Relaxed structures from a DFT study of interstitial O near the interface of amorphous Al2O3 on amorphous In3GaZn2O8

They can include metastable forms and reference structures, such as a clean host or a free molecule. Learned potentials proposed many of the starting structures, and made any amorphous part.

A periodic cell (Al104Ga20In60O317Zn40), relaxed in HSE06:
541
Lattice="11 11 0 -11 11 0 0 0 26.1985" pbc="T T T"
O -3.451 9.464 0.24
O 0.346 10.067 0.202
O 0.344 21.06 0.211
O 7.55 9.472 0.252
In -2.733 3.529 0.397
In -2.76 14.525 0.397
O -5.456 7.178 0.619
O 5.527 7.187 0.594
In 2.592 3.739 0.653
In 2.59 14.749 0.664
Zn -4.053 11.224 0.804
Zn 6.948 11.236 0.81
Zn -7.38 11.325 0.774
Zn 3.622 11.339 0.78
O -1.744 5.177 1.026
O -1.744 16.163 1.02
Ga -5.254 16.308 1.035
Ga -5.25 5.294 1.055
In 3.465 7.466 1.09
O 1.315 7.712 1.132
In -1.61 9.09 1.081
O -4.991 14.185 1.123
In 3.477 18.459 1.103
O 1.325 18.71 1.144
In -1.606 20.092 1.083
O 6.007 14.206 1.152
O 3.878 5.216 1.405
In 0.117 6.004 1.422
O 3.878 16.22 1.423
In 0.11 17.011 1.42
Zn 0.071 2.407 1.619
Zn 0.058 13.414 1.611
O -1.8 2.259 1.712
O 3.278 9.669 1.745
O -1.814 13.258 1.708
O -7.718 9.664 1.753
Zn 1.341 9.721 1.948
O -7.688 13.026 1.916
O 3.311 13.035 1.925
Zn -9.655 9.708 1.957
O 1.064 3.967 2.272
O 1.058 14.966 2.275
O -1.536 7.491 2.404
O -5.129 11.128 2.425
O 5.866 11.131 2.427
O -1.528 18.485 2.401
O -2.138 10.5 2.573
O 8.867 10.5 2.578
O -10.124 11.787 2.575
O 0.87 11.794 2.571
Zn -2.524 5.728 2.727
O -4.46 16.669 2.737
Zn -2.52 16.72 2.72
O -4.462 5.668 2.76
In -5.625 13.127 2.765
In 5.37 13.128 2.777
O 3.914 7.254 3.142
O -7.079 7.254 3.16
Zn 4.127 5.164 3.412
Zn 4.132 16.163 3.428
Zn -2.119 2.699 3.544
Ga -0.666 11.084 3.496
Ga 10.337 11.08 3.505
Ga -8.639 12.531 3.478
Ga 2.355 12.534 3.478
Zn -2.119 13.701 3.542
O 0.571 6.49 3.603
In -6.741 9.427 3.594
O 0.253 9.436 3.626
In 4.259 9.428 3.583
O 0.577 17.491 3.611
O 0.257 20.432 3.636
O -1.555 4.485 4.019
O -3.832 12.954 3.956
O 7.17 12.95 3.959
O -1.553 15.486 4.022
Ga -0.798 7.726 4.112
Ga -0.791 18.724 4.112
O -4.862 8.926 4.199
O 6.14 8.92 4.179
In -3.742 10.695 4.156
In 7.257 10.691 4.154
O -6.255 14.502 4.167
O 4.742 14.497 4.184
In 0.653 4.421 4.308
Zn 2.317 7.088 4.289
O -7.476 11.33 4.292
O 3.518 11.329 4.288
In 0.655 15.424 4.312
Zn 2.322 18.085 4.303
O -0.953 1.47 4.619
In -4.569 6.897 4.59
In 6.436 6.894 4.574
O -0.964 12.464 4.618
O 2.67 5.255 4.826
O 2.674 16.253 4.84
O 1.777 2.569 4.885
O 1.772 13.569 4.886
O -2.461 7.129 4.998
O -2.456 18.131 4.993
O -8.059 8.682 5.239
O 2.939 8.683 5.223
Zn 1.183 9.477 5.375
Zn 1.186 20.476 5.389
O -2.195 10.159 5.601
O 8.816 10.161 5.589
In -4.694 13.881 5.617
In 6.307 13.873 5.623
O -4.147 4.987 5.686
O -4.14 15.992 5.675
O -0.166 8.089 5.883
O -0.166 19.091 5.893
In -2.042 4.967 6.05
Zn -6.676 11.509 6.046
O -4.656 11.492 5.996
Zn 4.317 11.496 6.045
O 6.335 11.476 5.989
In -2.038 15.97 6.055
In 3.107 3.887 6.228
In 3.106 14.873 6.236
O 0.11 4.841 6.281
O -5.826 6.941 6.281
O 5.164 6.932 6.25
O 0.111 15.849 6.285
Zn 1.159 1.587 6.524
In -1.86 12.036 6.484
In 9.152 12.034 6.482
Zn 1.155 12.58 6.52
O -6.492 13.396 6.606
O 4.51 13.381 6.611
O -2.887 2.932 6.749
O -2.89 13.943 6.75
In -2.131 8.397 6.844
In -2.128 19.395 6.828
O 1.17 10.646 6.86
O -9.842 10.65 6.868
Zn 0.367 6.564 7.052
In -7.113 8.246 7.133
In 3.884 8.237 7.114
Zn 0.368 17.567 7.066
Zn -5.152 5.457 7.315
Zn -5.143 16.471 7.305
O -0.403 1.997 7.511
O -0.41 13.012 7.493
O -1.659 6.397 7.63
O -6.693 10.28 7.592
O 4.306 10.268 7.599
O -1.657 17.405 7.637
O 2.114 2.828 7.753
O 1.784 7.742 7.848
O 2.115 13.804 7.756
O 1.775 18.759 7.865
O -3.821 8.737 8.011
O 7.168 8.722 7.961
In -4.568 10.748 8.001
In 6.428 10.735 7.997
O 4.159 4.717 8.069
O 4.152 15.699 8.076
Ga 0.929 9.449 8.2
Ga 0.917 20.465 8.22
O 8.35 11.534 8.386
O -2.65 11.554 8.401
O -0.824 9.097 8.727
In -7.005 13.537 8.699
In 3.993 13.502 8.699
In 7.765 13.743 8.848
In -3.231 13.775 8.848
O -0.833 20.136 8.79
O -4.201 4.778 8.915
O -5.052 12.725 8.921
O 5.941 12.684 8.931
O -4.189 15.826 8.915
In 0.358 2.998 9.111
In 0.348 13.974 9.114
Zn -2.396 5.557 9.219
O -6.641 8.033 9.242
O 4.368 7.994 9.207
Zn -2.368 16.58 9.249
O -1.58 3.815 9.7
O -1.579 14.822 9.716
Zn 2.237 7.5 9.805
O -9.197 9.647 9.833
O 1.813 9.618 9.819
In -7.063 10.1 9.834
Zn 2.233 18.506 9.812
In 6.538 8.12 9.855
In -4.463 8.166 9.928
In 3.95 10.069 9.852
In 4.783 5.225 10.034
O 3.263 12.025 9.973
O -7.736 12.054 9.962
In 4.784 16.184 10.043
O 6.057 10.14 10.171
O -4.955 10.206 10.157
In -1.764 11.081 10.191
In 9.265 11.069 10.168
Ga -0.901 8.011 10.264
O -0.134 12.272 10.343
Ga -0.882 19.048 10.34
O -0.139 1.31 10.364
O 1.776 3.775 10.397
O -2.543 7.151 10.38
O 1.772 14.744 10.39
O -2.526 18.183 10.407
O 0.485 6.902 10.612
O 0.487 17.901 10.627
Zn -9.476 11.448 10.671
Zn 1.518 11.408 10.665
O 4.578 14.235 10.704
O -6.423 14.275 10.702
Zn -5.064 12.645 10.916
Zn 5.944 12.635 10.937
O 7.957 12.646 10.876
O -3.045 12.667 10.902
O 3.167 6.323 11.046
O 3.161 17.3 11.028
O -5.042 6.48 11.14
O 5.969 6.51 11.143
O -1.23 9.459 11.447
O -1.188 20.51 11.514
Ga -8.043 13.841 11.576
Ga 2.946 13.79 11.561
In 1.375 16.313 11.837
In -1.779 2.93 11.861
In 1.374 5.343 11.85
In -1.81 13.946 11.91
O 3.675 9.519 12.014
O -7.346 9.555 12.001
Zn -3.19 6.29 12.098
In -6.587 7.492 12.248
Zn -3.177 17.4 12.158
In 4.434 7.475 12.297
O 2.087 12.32 12.307
O -8.91 12.371 12.308
O -0.192 4.019 12.428
O -0.177 14.964 12.443
O -3.103 4.447 12.595
O -4.836 8.602 12.586
O -3.06 15.54 12.631
O 5.323 12.198 12.695
O -5.682 12.267 12.684
O 6.166 8.535 12.756
Zn 5.479 10.317 12.806
Zn -5.588 10.374 12.777
O 2.867 15.119 12.83
O 2.878 4.166 12.854
Ga -1.202 8.864 13.204
O -0.983 1.426 13.319
Ga -1.117 19.975 13.299
O -0.948 12.378 13.352
O -2.413 7.469 13.456
O -2.345 18.596 13.499
Ga 0.836 1.484 13.606
Ga 0.867 12.45 13.633
In 2.418 9.439 13.67
In -8.582 9.465 13.661
O 0.586 19.402 13.739
O 0.526 8.452 13.776
O 0.807 5.734 13.997
O 3.351 7.528 14.012
O 0.844 16.687 13.979
O 3.362 18.54 13.976
Al -0.085 4.256 14.151
Ga -5.095 13.04 14.215
Ga 5.879 12.984 14.234
Al -0.053 15.217 14.164
Al -3.529 4.169 14.284
O 5.634 14.825 14.25
O -5.322 14.883 14.277
Al -3.477 15.201 14.312
Zn 3.841 4.464 14.395
Zn 3.801 15.407 14.388
In -4.017 8.492 14.488
O -3.28 13.393 14.46
O 7.677 13.383 14.503
In 7.104 8.52 14.607
O -1.919 9.85 14.596
O -9.668 10.994 14.57
O 1.432 10.999 14.635
O 0.922 2.934 14.734
O -4.83 10.419 14.669
O 6.367 10.482 14.691
O 0.963 13.906 14.748
O 9.405 9.944 14.823
Al 0.72 18.096 14.935
O -1.598 4.507 15.026
Al 0.683 7.135 14.973
O -1.56 15.492 15.052
In -1.828 12.036 15.238
In 9.142 12.086 15.225
O -3.793 5.657 15.337
O -3.725 16.687 15.38
O -7.998 9.372 15.723
O 3.176 9.409 15.72
O -0.891 7.305 15.841
Al -7.411 7.623 15.821
O 4.038 5.786 15.923
Al -2.112 5.981 15.92
O -5.494 7.646 15.896
Al 3.642 7.639 15.856
O -5.764 12.588 15.935
O 3.99 16.746 15.885
O -0.815 18.261 15.853
O 5.623 7.675 15.955
O 5.221 12.539 15.967
Al -2.038 16.968 15.964
Al -1.581 8.948 16.111
O 1.894 6.909 16.21
O 1.888 17.88 16.206
O 3.005 3.552 16.282
Al -9.203 10.552 16.272
Al 2.044 10.614 16.299
Al -4.91 11.052 16.282
Al 6.169 11.06 16.32
O 3.003 14.526 16.3
Al -1.245 19.971 16.299
Al -5.295 5.819 16.368
Al 5.762 5.858 16.41
Al 1.208 2.677 16.492
O -3.142 8.359 16.515
Al 1.224 13.666 16.516
O 8.076 8.478 16.626
O -0.625 2.103 16.68
Al 2.363 5.223 16.705
O -0.601 13.108 16.675
Al 2.36 16.199 16.706
O -3.214 11.382 16.754
O 7.843 11.415 16.817
O -0.693 10.256 16.88
O -8.969 12.176 16.886
O 0.259 20.748 16.94
O 0.623 9.696 17.033
O 2.105 12.207 16.951
Al -6.466 13.886 16.958
Al 4.52 13.852 16.982
O 0.647 4.345 17.05
O 0.652 15.338 17.05
O -5.27 15.193 17.243
O 5.71 15.165 17.214
Al -1.247 3.611 17.396
O 5.537 9.839 17.415
O -5.57 9.852 17.387
Al -1.222 14.598 17.397
O -2.147 5.188 17.51
Al -4.631 8.232 17.462
Al 6.549 8.269 17.506
O -2.113 16.173 17.547
O -2.958 13.885 17.818
O 8.027 13.911 17.847
O -7.158 7.767 17.874
O 3.87 7.764 17.883
O -4.458 6.392 17.95
O -4.381 17.419 17.979
Al -3.766 4.481 18.103
Al -3.733 15.457 18.121
O -8.446 10.295 18.212
O 2.7 10.318 18.279
Al -3.073 12.219 18.316
Al -6.967 9.427 18.351
Al 4.151 9.403 18.389
Al 7.909 12.256 18.364
O 2.547 5.323 18.459
O -6.802 13.054 18.454
O 4.212 13.076 18.513
O 2.54 16.33 18.456
Al -8.468 12.173 18.714
Al 0.81 20.653 18.676
O 1.419 2.607 18.834
Al 0.977 9.651 18.838
Al 2.561 12.191 18.789
O 1.432 13.624 18.855
Al 2.764 6.961 18.99
Al 2.69 17.986 18.958
Al 1.091 4.406 19.082
O -4.531 11.625 19.142
Al 1.101 15.409 19.096
O -0.812 3.535 19.184
O -4.237 8.55 19.2
O 6.464 11.632 19.185
O -0.81 14.525 19.189
O 1.316 19.037 19.162
O 1.41 8.007 19.254
O 6.806 8.558 19.268
O -0.859 20.126 19.29
O 0.029 5.792 19.448
O -0.723 9.139 19.364
O -1.662 11.915 19.364
O 9.321 11.928 19.383
O 0.035 16.79 19.453
Al -0.124 1.894 19.555
O -10.237 11.237 19.575
O 0.842 11.278 19.599
Al -0.113 12.896 19.561
Al -3.811 6.836 19.665
Al -3.793 17.829 19.705
O -3.517 4.797 19.859
Al -0.324 7.469 19.929
O -3.507 15.768 19.874
Al -0.347 18.473 19.918
Al -1.583 5.089 19.951
O -2.091 6.862 20.002
Al -5.921 12.577 19.959
Al 5.085 12.582 20.009
Al -1.571 16.072 19.953
O -2.082 17.837 20.034
O -6.503 9.403 20.131
O 4.541 9.393 20.18
Al -4.64 10.018 20.248
Al 6.378 10.029 20.314
Al -1.505 10.392 20.265
Al 9.481 10.397 20.274
O -7.657 11.923 20.396
O 3.365 11.935 20.468
O 3.482 6.782 20.583
O 3.41 17.82 20.554
O 1.825 4.359 20.919
O -5.084 6.436 20.868
O 5.953 6.424 20.91
O 1.823 15.367 20.923
O -3.036 10.201 21.017
O -5.092 13.866 20.97
O 5.92 13.885 20.988
O 7.973 10.242 21.076
O 0.43 1.935 21.291
Al -6.196 7.81 21.283
Al 4.845 7.796 21.34
O 0.419 12.96 21.305
Al -4.863 15.664 21.333
Al 6.128 15.689 21.326
O -5.435 11.401 21.363
O 5.586 11.411 21.415
O 2.042 9.861 21.542
Al -7.213 10.53 21.47
Al 3.778 10.505 21.511
Al -10.057 11.22 21.469
Al 0.939 11.255 21.524
O -1.179 4.677 21.63
O -8.927 9.862 21.56
O -1.172 15.673 21.633
O 0.143 18.463 21.628
Al 2.943 5.523 21.675
O 0.124 7.451 21.65
Al 2.932 16.544 21.661
O 10.402 10.438 21.753
O -0.62 10.489 21.769
O -4.863 8.833 21.939
O 6.169 8.832 21.999
Al 1.363 3.13 22.094
Al 1.361 14.149 22.106
O 4.353 4.587 22.234
O 4.353 15.62 22.218
Al -4.494 12.702 22.299
Al 6.51 12.735 22.317
Al 1.675 8.192 22.395
Al 1.688 19.185 22.398
Al 0.098 5.782 22.528
Al 0.094 16.79 22.527
O -7.393 8.283 22.588
O 3.604 8.342 22.582
Al -3.47 9.602 22.616
Al 7.556 9.619 22.669
O -2.839 13.32 22.692
O 8.167 13.329 22.709
O -3.83 4.887 22.837
O 1.878 6.347 22.813
O -3.831 15.871 22.846
O 1.867 17.338 22.821
Al -2.182 4.14 22.993
O -8.26 13.427 23.016
O 2.752 13.475 23.032
Al -2.184 15.136 22.985
O 0.626 4.079 23.339
O -7.027 10.939 23.28
O 3.97 10.96 23.306
O 0.613 15.086 23.348
Al -0.606 10 23.438
O -10 11.431 23.445
O 1.031 11.47 23.443
Al -0.559 21.021 23.444
O -2.066 8.908 23.451
O -3.989 11.096 23.532
Al -6.867 14.393 23.518
Al 4.142 14.445 23.529
O -2.032 19.929 23.481
O 7.036 11.118 23.586
O -5.427 13.382 23.687
O 5.577 13.418 23.7
O -1.213 5.901 23.764
O -1.219 16.914 23.758
O 0.713 8.844 23.86
Al -8.364 11.863 23.88
Al 2.657 11.919 23.902
O 0.728 19.824 23.869
O 4.989 6.496 24.04
O -6.03 6.439 24.111
Al -4.48 5.772 24.245
Al -6.89 7.909 24.216
Al 4.111 7.952 24.212
Al -4.479 16.794 24.232
Al -5.596 10.806 24.325
Al 5.407 10.838 24.346
Al -2.444 12.543 24.256
Al 8.532 12.517 24.266
Al -1.795 7.393 24.408
Al -1.784 18.405 24.417
O -1.657 3.378 24.614
O -1.177 11.333 24.561
O 9.822 11.337 24.578
O -1.667 14.374 24.605
O -3.482 7.124 24.841
O -5.643 9.104 24.802
O 5.351 9.138 24.823
O -3.48 18.147 24.836
Al 0.076 3.835 24.972
Al 0.066 14.84 24.978
O 2.782 8.063 25.343
Al 0.531 11.599 25.348
O -6.997 14.375 25.3
O 4.005 14.402 25.312
Al 0.527 0.597 25.364
O 2.793 19.053 25.357
O -4.414 4.626 25.591
Al 0.982 8.421 25.62
O -8.654 11.6 25.555
O 2.347 11.632 25.569
O -3.546 12.792 25.635
Al -5.325 13.559 25.586
Al 5.684 13.602 25.602
O -4.421 15.66 25.589
Al 0.993 19.41 25.628
O 7.456 12.805 25.659
O -0.778 7.798 25.779
Al -4.49 8.218 25.817
Al 6.51 8.235 25.816
O -5.814 11.747 25.821
O 5.185 11.782 25.834
O -0.766 18.781 25.797
O 0.46 2.317 25.859
O 0.434 13.315 25.853
O 1.024 4.926 25.981
O 1.02 15.926 25.988
